Mo3Sb2 (space group R-3m) (external pressure of 9 GPa) was studied in RPBE, where its theoretical energy gap equals 0.0 eV. Experimentally, unstrained SiC (6H, P63mc) has an electron mass of 0.61 m_e. Within GFN1-xTB (tight binding), 6H-SiC (space group P63mc) (+0.8% biaxial strain in the (0001) plane) is found to have a CBM effective mass of 0.61 m0. Within PBEsol, Ti2CN (space group P4/mmm) (external pressure of 8 GPa) (remark: without LO-TO splitting) is found to have a highest optical phonon frequency at Γ of 633 cm^-1. Pt3S4 (space group Fd-3m) (fixed Ni3S4 cell) was studied in PBEsol, where its mean distance to the closest neighbouring atom equals 2.176 Å and its mean first-shell distance ⟨R⟩ for the Pt site equals 2.227 Å. Y3Sc2GaN6 (space group P3m1) was studied in PET-OMat-S (machine-learned potential), where its atomic volume equals 13 Å3/atom. In the lab, Y2O3 (cubic, Ia-3) shows a band gap of 5.6 eV. Y2O3 (space group Pbcn) was studied in HSE06@PBE, where its theoretical energy gap equals 6.1 eV. Within PBE+SOC, Co2P (space group Fm-3m) is found to have a theoretical energy gap of 0.0 eV. Within PBE, CdGeN2 (space group P3m1) (+3% biaxial strain in the (0001) plane, other dimensions held) is found to have a mean distance to the closest neighbouring atom of 1.978 Å. Within PBE, ordered Hf0.5Ti0.5Ta0.5Nb0.5N2 (space group P2/m) is found to have a density of electronic states g(E) within roughly 0.2 eV on either side of the Fermi level of 0.382 states/eV per atom. Within HSE06, LiMnF3 (space group P6322) (remark: not the ground state) is found to have a largest on-site spin moment of 4.654 μ_B. Experiment gives FeSb2 (Pnnm) a formation enthalpy of -15.1 kJ/mol, or -0.0522 eV/atom (298 K). Within r2SCAN, FeSb2 (space group Pa-3) (remark: doubtful: it includes the strain energy of another functional's geometry) is found to have a ΔHf of 0.3 eV atom⁻¹. Within rev-vdW-DF2, ordered W0.5Mo0.5S1.5Se0.5 (space group R3m) is found to have an atomic volume of 19 Å3/atom. Within PBE+U, Ni2Sb3O7 (space group Cmc21) is found to have an a-axis length of 19.18 Å, a b-axis lattice constant of 5.705 Å and a c of 5.883 Å. CoZrSi2 (space group Pmn21) was studied in WC, where its density of electronic states g(E) within roughly 0.2 eV on either side of the Fermi level equals 0.453 states/eV per atom. WNbS3Se (space group Pm) was studied in PBE+D3(BJ), where its average nearest-neighbor distance at the 6-coordinate Nb site equals 2.483 Å. LiMnGaF6 (space group P321) was studied in PBE+U, where its largest on-site spin moment equals 4.690 μ_B. Within PBE, B2 MgAu is found to have a bulk modulus K of 82 GPa. Within PBE+D3(BJ), Sb2PAsS6 (space group Cm) is found to have a ΔHf of -0.3 eV atom⁻¹. TaTi3Si4 (space group Pmmm) (+0.8% strain applied along the [100] axis) was studied in LDA, where its atomic volume equals 14 Å3/atom. As measured, CdTe (zincblende, F-43m) at ambient pressure has an electron mass of 0.096 m_e (298 K). zinc-blende CdTe (external pressure of 4 GPa) was studied in GLLB-SC, where its CBM effective mass equals 0.10 m0. Within PBEsol, ZrNbCrN3 (space group Imm2) (-2.25% (001) biaxial strain, out-of-plane dimension fixed) is found to have a net magnetization of 0.3 μ_B/atom. W2NbCrN4 (space group P3m1) (+2% biaxial strain in the (0001) plane) was studied in PBEsol, where its atomic volume equals 10 Å3/atom. ScAlIn2O6 (space group R3) (-1.5% strain applied along the [0001] axis) was studied in PBEsol0, where its theoretical min. direct gap equals 4.856 eV. Ta3Mo3N4 (space group P4mm) ([001]–[110] shear strain: +4.5%) was studied in PBEsol, where its mean distance to the closest neighbouring atom equals 2.150 Å, its min. Mo–1NN distance equals 2.118 Å and its maximum distance from Mo to its first-shell neighbors equals 2.225 Å.